Compound; Symmetry; Functional; Remark; Formation energy [eV per atom]
AlGa3P4S12Se4; P1, triclinic; PET-MAD-S 1.6+D3(BJ) (machine-learned potential); -; -0.58
intermetallic Co8Fe3Ru3Ni2; Fmm2, orthorhombic; SevenNet-l3i5 (machine-learned potential); -; 0.05
Nb5Al; Cmmm; BEEF-vdW; doubtful: it includes the strain energy of another functional's geometry; -0.11
indium gallium aluminum arsenide (InGa5Al2As8); C2, monoclinic; DFT-r2SCAN; -; -0.48
intermetallic Ag8In; I4/mmm, tetragonal; r²SCAN+D3(BJ)-ATM; -; -0.03
Y2Ga3Al3; R-3m; MACE-MPA-0 (machine-learned potential); -; -0.49
titanium vanadium molybdenum carbide (Ti2VMoC4); R3m, rhombohedral; DFT-HSE06; doubtful: it includes the strain energy of another functional's geometry; -0.63
intermetallic NbMo2; P-3m1, trigonal; DFT-r2SCAN; -; -0.11